Crystal & Space group & Case & Theory & Remark & Result \\
\hline
Co2Pt & I4/mmm & neutral Pt-on-Co antisite, 27-atom cell, Pt-rich & DFT-HSE06 & doubtful: it includes the strain energy of another functional's geometry & E$_f$ -0.73 eV \\
Ga3Al4P6As & R3m & neutral Ga vacancy (next to 3 As and 1 P), 56-atom cell & r2SCAN+rVV10 & doubtful: the moment doesn't fit the electron count, so bands are partly filled on this k-mesh & net magnetic moment of the simulation cell (spin only) 1.194 μB; maximum local spin moment 0.368 μB \\
PtAg$_2$Cu$_3$ & R3m, No. 160 & (11-20) surface, 6.8 Å film & DFT-PBEsol & - & density of states N(E) averaged over approximately E$_F$ ± 0.2 eV 0.406 states/eV per atom \\
ScIrCoSn & F-43m, No. 216 & (110) surface, 8.9 Å film & DFT-PBEsol & - & surface formation energy 1.54 J/m² \\
CdI2-type silicon(IV) sulfide & - & vanadium dopant on a Si site, 1 in 9 & optPBE-vdW & - & ΔE$_{sub}$ -0.45 eV \\
Zr$_8$C$_3$N$_2$ & C2/m, No. 12 & - & DFT (LDA) & doubtful: it includes the strain energy of another functional's geometry & ΔE$_f$ -1.27 eV/atom \\
ScOBr & - & neutral O vacancy in a sheet, 24-atom cell & DFT (LDA) & - & E$_{vac}$ − E$_{VBM}$ 5.52 eV \\
Pb5SnS5Se & Pm & - & LC-ωPBE & - & calculated width of the largest electronic gap close to E$_F$ 4.230 eV; calculated gap between the highest occupied and lowest unoccupied levels 4.230 eV \\
ordered Cd$_{0.2}$Hg$_{0.4}$Zn$_{0.4}$Se & Imm2, No. 44 & (010) surface, 8.3 Å film & DFT-HSE06 & - & E$_{vac}$ − E$_{VBM}$ 5.93 eV \\
Cu$_3$NiSe$_4$ & P-43m, No. 215 & - & AM05 & - & density of states N(E) averaged over approximately E$_F$ ± 0.4 eV 0.842 states/eV per atom \\
NiSnF$_6$ & R-3, No. 148 & - & PBEsol+DMFT & - & largest long-lived d-shell local moment in the paramagnetic state 1.928 μB; largest instantaneous d-electron local moment 1.946 μB \\
PtAg$_3$ & Pm-3m, No. 221 & $\mathrm{Lu_{Pt}}$ center, 1 in 8 & DFT-PBEsol & - & density of states N(E) averaged over approximately E$_F$ ± 0.4 eV 0.334 states/eV per atom \\
CdAt$_2$ & R-3m, No. 166 & - & DFT (LDA) & without LO-TO splitting & maximum zone-center phonon frequency (no LO-TO splitting) 139 1/cm \\
calcium tin oxide & R-3, No. 148 & (10-11) surface, 18.2 Å film & HISS+SOC & - & calculated minimum direct band gap 4.712 eV \\
KAgHfF$_6$ & P312, No. 149 & - & DFT-HSE06 & - & calculated width of the largest electronic gap close to E$_F$ 5.341 eV; calculated gap between the highest occupied and lowest unoccupied levels 5.341 eV \\
CdHg$_2$SeTe$_2$ & Imm2, No. 44 & (100) surface, 6.8 Å film & DFT (LDA) & - & CBM depth below vacuum 4.44 eV \\
ordered Sn$_{0.5}$GeSi$_{1.5}$N$_4$ & Imm2, No. 44 & $\mathrm{C_{N}}$ center (next to 2 Ge and 2 Si), 1 in 16 & DFT (LDA) & doubtful & net magnetic moment of the simulation cell (spin only) 0.291 μB; maximum local spin moment 0.064 μB \\
YZn$_2$Ga$_2$ & P4/nmm, No. 129 & - & DFT-PBEsol & - & density of states N(E) averaged over approximately E$_F$ ± 0.2 eV 0.228 states/eV per atom; VRH shear modulus G 42.24 GPa; Hill-averaged Young's modulus 109.2 GPa; elastic stiffness coefficient c$_{11}$ 133.7 GPa; elastic stiffness coefficient c$_{12}$ 44.96 GPa; elastic stiffness coefficient c$_{13}$ 75.95 GPa \\
MnFeGa12 & Amm2 & - & DFT-r2SCAN & - & density of states N(E) averaged over approximately E$_F$ ± 0.4 eV 0.330 states/eV per atom \\
MgGaAlO4 & C2/m & neutral Ga vacancy, 42-atom cell & HISS & - & calculated width of the largest electronic gap close to E$_F$ 4.053 eV; calculated gap between the highest occupied and lowest unoccupied levels 0.692 eV; net magnetic moment of the simulation cell (spin only) 3 μB; maximum local spin moment 0.786 μB \\
Fe2Co2Al7 & C2/m & - & DFT-r2SCAN & - & ΔE$_f$ -0.31 eV/atom \\
Sr5Au2Ag & Fmmm & In substituting for Au, 1 in 8 & DFT-PBEsol & - & density of states N(E) averaged over approximately E$_F$ ± 0.4 eV 0.721 states/eV per atom \\
LiSr$_3$IrO$_6$ & R-3c, No. 167 & - & r2SCAN+rVV10 & - & density of states N(E) averaged over approximately E$_F$ ± 0.4 eV 0.308 states/eV per atom; DOS spin polarization near E$_F$ -93.82 %; maximum local spin moment 0.953 μB \\
Ti$_4$O$_5$ & I4/m, No. 87 & (001) surface, 8.3 Å film & DFT-r2SCAN & - & calculated VBM–CBM gap 0.00 eV \\